{"compound": "Pb3La4 (100)", "space_group": "I-43d", "method": "GGA-PBEsol", "E_surf [J/m2]": 0.90}
{"compound": "V2TcOs", "space_group": "Fm-3m", "system": "(110) surface", "method": "r²SCAN", "E_surf [J/m2]": 3.06}
{"compound": "SnBeAsP (31-1)", "space_group": "Cc", "method": "r²SCAN+rVV10", "E_surf [J/m2]": 1.08}
{"compound": "Sc16WMo7O48", "space_group": "Fmmm", "system": "(100) surface", "method": "r²SCAN", "E_surf [J/m2]": 0.91}
{"compound": "witherite (BaCO3)", "space_group": "Pnma", "system": "(100) slab", "method": "r²SCAN", "E_surf [J/m2]": 0.47}
{"compound": "InScF6 (10-14)", "space_group": "R-3", "method": "r²SCAN", "E_surf [J/m2]": 0.89}
{"compound": "Zn2SnSiN4", "space_group": "Pc", "system": "(230) surface", "method": "r²SCAN", "remark": "may be polar", "E_surf [J/m2]": 1.89}
{"compound": "Pd2CeSi2 (112)", "space_group": "I4/mmm", "method": "r²SCAN", "E_surf [J/m2]": 1.34}
{"compound": "CaSmGa", "space_group": "P63/mmc", "system": "(11-24) surface", "method": "r²SCAN", "E_surf [J/m2]": 0.92}
{"compound": "Nb2Ta2KO6 (001)", "space_group": "P4/mmm", "method": "r²SCAN", "E_surf [J/m2]": 0.97}
{"compound": "PdMgY4 (100)", "space_group": "F-43m", "method": "r²SCAN", "E_surf [J/m2]": 1.09}
{"compound": "Bi2Th (210)", "space_group": "Pnma", "method": "r²SCAN", "E_surf [J/m2]": 0.70}